DFT results

According to PBEsol, aluminium phosphide (space group #216) (in shear on (111) along [-1-12], other stresses relaxed) (remark: past the first instability in r2SCAN) has a true shear stress at a shear strain of 28% of 12.2 GPa, a true shear stress at a shear strain of 29.6% of 12.2 GPa, a true shear stress at a shear strain of 31.5% of 12.1 GPa and a true shear stress at a shear strain of 35% of 10.7 GPa.
According to r2SCAN, tungsten carbide (space group #187) (WC-type structure, in shear on (11-22) along [11-2-3], other stresses relaxed) has a true shear stress at a shear strain of 1.4% of 4.57 GPa, a true shear stress at a shear strain of 3.5% of 11.2 GPa, a true shear stress at a shear strain of 7% of 21.7 GPa, a true shear stress at a shear strain of 10.5% of 31.2 GPa, a true shear stress at a shear strain of 14% of 39.9 GPa and a true shear stress at a shear strain of 17.5% of 47.2 GPa.
According to r2SCAN, TaN (space group P-62m) (ε-phase structure, in shear on (01-10) along [2-1-10], other stresses relaxed) has a true shear stress at a shear strain of 21% of 32.1 GPa, a true shear stress at a shear strain of 24.5% of 35.8 GPa, a true shear stress at a shear strain of 25.6% of 36.2 GPa and a true shear stress at a shear strain of 28% of 35.0 GPa.
According to PBEsol, platinum silicide (space group #62) (MnP-type structure, axes b < a < c, in shear on (010) along [100], other stresses relaxed) (remark: in r2SCAN the structure is unstable, or nearly so, even before it's strained) has a true shear stress at a shear strain of 33.2% of 6.97 GPa and a true shear stress at a shear strain of 35% of 6.22 GPa.
At the PBEsol level, stannic oxide (space group #136) (rutile-type structure, in shear on (010) along [001], other stresses relaxed) shows a true shear stress at a shear strain of 1.4% of 1.25 GPa, a true shear stress at a shear strain of 3.5% of 3.11 GPa, a true shear stress at a shear strain of 7% of 6.09 GPa, a true shear stress at a shear strain of 10.5% of 8.87 GPa, a true shear stress at a shear strain of 14% of 11.3 GPa and a true shear stress at a shear strain of 17.5% of 13.4 GPa.
At the PBEsol level, ZnO (space group P63mc) (wurtzite structure, under a constant hydrostatic pressure of 4 GPa, in shear on (0001) along [1-100], other stresses relaxed, stress and strain counted from the hydrostatic state) shows a true shear stress at a shear strain of 1.4% of 0.47 GPa, a true shear stress at a shear strain of 3.5% of 1.16 GPa, a true shear stress at a shear strain of 7% of 2.28 GPa, a true shear stress at a shear strain of 10.5% of 3.34 GPa, a true shear stress at a shear strain of 14% of 4.30 GPa and a true shear stress at a shear strain of 17.5% of 5.12 GPa.